{"compound": "Au3 Cs3 Li2 S4", "space_group": "P2/m", "method": "r2SCAN+rVV10", "ρ [g/cm³]": 5.53, "cohesive energy [eV/atom]": 3.42}
{"compound": "Sr3TiO5", "space_group": "P4/mmm", "method": "r²SCAN", "ρ [g/cm³]": 4.94, "energy above the convex hull of competing phases [meV per atom]": 16, "cohesive energy [eV/atom]": 5.94}